Simulation summary

Compound & Space group & System & Functional & Result \\
\hline
ZnAl & R-3m & - & DFT-r2SCAN & mean density of states in a window of roughly ±0.2 eV centred on E$_{F}$ 0.310 states/eV per atom; free-carrier plasma energy averaged over all directions 10.40 eV; basal-plane Drude plasma energy ħω_p 9.989 eV; c-axis Drude plasma frequency 11.19 eV; direction-averaged resistivity scaling figure of merit (ρ$_{0λ}$) 6.955 10⁻¹⁶ Ω m²; bulk resistivity × MFP, basal plane 7.338 10⁻¹⁶ Ω m² \\
Y$_{2}$Sc$_{2}$Sn$_{2}$N & I4/mmm, tetragonal & - & r2SCAN+SOC & mean density of states in a window of roughly ±0.2 eV centred on E$_{F}$ 0.886 states/eV per atom \\
ZrTiPd & P4/nmm & +0.8% biaxial strain in the (001) plane & DFT-r2SCAN & mean density of states in a window of roughly ±0.2 eV centred on E$_{F}$ 0.752 states/eV per atom; E$_{strain}$ 0.526 meV/atom; half-trace of the in-plane stress tensor (compression negative) 0.911 GPa \\
PtSn2 & I4/mcm & - & DFT (LDA) & mean density of states in a window of roughly ±0.2 eV centred on E$_{F}$ 0.506 states/eV per atom \\
VRu$_{2}$Zn & Fm-3m, cubic & pressure: 10 GPa & SCAN & mean density of states in a window of roughly ±0.2 eV centred on E$_{F}$ 0.767 states/eV per atom; average electron speed at the Fermi level 3.604 10⁵ m/s \\
Pd$_{5}$SnP & P4/mmm, tetragonal & - & rev-vdW-DF2 & mean density of states in a window of roughly ±0.2 eV centred on E$_{F}$ 0.441 states/eV per atom \\
TiPd6In & P4/mmm & - & HISS & mean density of states in a window of roughly ±0.2 eV centred on E$_{F}$ 0.161 states/eV per atom \\
NbFePtPd & I-4m2, tetragonal & lattice fixed to that of VFePtPd & LDA (VWN) & mean density of states in a window of roughly ±0.2 eV centred on E$_{F}$ 1.098 states/eV per atom; average electron speed at the Fermi level 2.540 10⁵ m/s; degree of spin polarisation around E$_{F}$ -62.91 %; maximum atom-resolved spin moment 1.898 Bohr magnetons \\
AlNb4 & C2/m & - & HSEsol & mean density of states in a window of roughly ±0.2 eV centred on E$_{F}$ 0.804 states/eV per atom \\
CoIrGe$_{2}$Si$_{2}$ & R-3m, rhombohedral & - & rev-vdW-DF2 & mean density of states in a window of roughly ±0.2 eV centred on E$_{F}$ 0.394 states/eV per atom \\
Ta$_{4}$AlC$_{2}$As & P-6m2, hexagonal & - & DFT (LDA) & mean density of states in a window of roughly ±0.2 eV centred on E$_{F}$ 0.340 states/eV per atom \\
In2Te & Cmcm & - & HISS+SOC & mean density of states in a window of roughly ±0.2 eV centred on E$_{F}$ 0.280 states/eV per atom \\